Simulation summary

Calculations on TiIrRhIn [I-4m2] (+0.5% biaxial strain in the (001) plane) with HSE06 yield a lowest optical phonon at the zone centre (negative if imaginary) of 138.9 cm⁻¹. With PBEsol, we obtain for BaSiF6 [Fm-3m] (+1.5% biaxial strain in the (001) plane) an energy relative to the unstrained cell of 3.305 meV/atom and a mean in-plane stress, positive in tension of 1.721 GPa.